We ran binary-encounter-Bethe (BEB) theory on G0W0 levels//ωB97X-D3(BJ) on gaseous Ru(OH)4 (name: tetrahydroxoruthenium) (remark: not checked against measurements) and found that its electron-impact ionization rate coefficient (Maxwellian electrons, kT = 2 eV) is 3e-16 m³/s, its electron-impact ionization rate coefficient (Maxwellian electrons, kT = 3 eV) is 2.5e-15 m³/s, its electron-impact ionization rate coefficient (Maxwellian electrons, kT = 5 eV) is 1.7e-14 m³/s and its electron-impact ionization rate coefficient (Maxwellian electrons, kT = 10 eV) is 8.9e-14 m³/s.

When gaseous ScCl2 (name: scandium dichloride) is calculated with binary-encounter-Bethe (BEB) theory on G0W0 levels//ωB97X-D3(BJ) (remark: not checked against measurements), the electron-impact ionization rate coefficient (Maxwellian electrons, kT = 2 eV) is 4.5e-16 m³/s, the electron-impact ionization rate coefficient (Maxwellian electrons, kT = 3 eV) is 3.3e-15 m³/s, the electron-impact ionization rate coefficient (Maxwellian electrons, kT = 5 eV) is 1.9e-14 m³/s and the electron-impact ionization rate coefficient (Maxwellian electrons, kT = 10 eV) is 9.1e-14 m³/s.

We ran binary-encounter-Bethe (BEB) theory on Hartree-Fock orbitals with an ωB97M-V threshold on gaseous Fe(C4H6)(CO) (name: (butadiene)(carbonyl)iron) (remark: not checked against measurements; spin-contaminated) and found that its electron-impact ionization rate coefficient (Maxwellian electrons, kT = 2 eV) is 8.4e-16 m³/s and its electron-impact ionization rate coefficient (Maxwellian electrons, kT = 3 eV) is 4.5e-15 m³/s.

We ran binary-encounter-Bethe (BEB) theory on G0W0 levels//ωB97X-D3(BJ) on gaseous CaI2 (name: calcium diiodide) (remark: not checked against measurements) and found that its electron-impact ionization rate coefficient (Maxwellian electrons, kT = 2 eV) is 1.2e-15 m³/s, its electron-impact ionization rate coefficient (Maxwellian electrons, kT = 3 eV) is 7.9e-15 m³/s, its electron-impact ionization rate coefficient (Maxwellian electrons, kT = 5 eV) is 4e-14 m³/s and its electron-impact ionization rate coefficient (Maxwellian electrons, kT = 10 eV) is 1.6e-13 m³/s.

When gaseous BCl2(NEtMe) (name: dichloro(ethylmethylamino)borane) is calculated with binary-encounter-Bethe (BEB) theory on G0W0 levels//ωB97X-D3(BJ) (remark: not checked against measurements), the electron-impact ionization rate coefficient (Maxwellian electrons, kT = 2 eV) is 3.4e-16 m³/s, the electron-impact ionization rate coefficient (Maxwellian electrons, kT = 3 eV) is 3.2e-15 m³/s, the electron-impact ionization rate coefficient (Maxwellian electrons, kT = 5 eV) is 2.3e-14 m³/s and the electron-impact ionization rate coefficient (Maxwellian electrons, kT = 10 eV) is 1.3e-13 m³/s.

We ran binary-encounter-Bethe (BEB) theory on G0W0 levels//ωB97X-D3(BJ) on gaseous Ir(Me-amd)(CO)2 (name: dicarbonyl(N,N'-dimethylacetamidinato)iridium) (remark: not checked against measurements) and found that its electron-impact ionization rate coefficient (Maxwellian electrons, kT = 2 eV) is 1.4e-15 m³/s, its electron-impact ionization rate coefficient (Maxwellian electrons, kT = 3 eV) is 8.2e-15 m³/s, its electron-impact ionization rate coefficient (Maxwellian electrons, kT = 5 eV) is 4.4e-14 m³/s and its electron-impact ionization rate coefficient (Maxwellian electrons, kT = 10 eV) is 2.1e-13 m³/s.

We ran binary-encounter-Bethe (BEB) theory on G0W0 levels//ωB97X-D3(BJ) on gaseous CoO (name: cobalt monoxide) (remark: not checked against measurements) and found that its electron-impact ionization rate coefficient (Maxwellian electrons, kT = 2 eV) is 2.3e-16 m³/s, its electron-impact ionization rate coefficient (Maxwellian electrons, kT = 3 eV) is 1.6e-15 m³/s, its electron-impact ionization rate coefficient (Maxwellian electrons, kT = 5 eV) is 8.9e-15 m³/s and its electron-impact ionization rate coefficient (Maxwellian electrons, kT = 10 eV) is 4.1e-14 m³/s.

When gaseous Cr(CO)6 (name: hexacarbonylchromium) is calculated with binary-encounter-Bethe (BEB) theory on G0W0 levels//ωB97X-D3(BJ) (remark: not checked against measurements), the electron-impact ionization rate coefficient (Maxwellian electrons, kT = 2 eV) is 5.5e-16 m³/s, the electron-impact ionization rate coefficient (Maxwellian electrons, kT = 3 eV) is 3.6e-15 m³/s, the electron-impact ionization rate coefficient (Maxwellian electrons, kT = 5 eV) is 2.2e-14 m³/s and the electron-impact ionization rate coefficient (Maxwellian electrons, kT = 10 eV) is 1.2e-13 m³/s.